{"formula": "L10 NiPt", "case": "dilute Al solute", "xc": "r2SCAN", "remark": "it replaces Ni", "heat of solution at saturation [eV]": 0.10, "change of volume [Å³ per solute atom]": 2.9}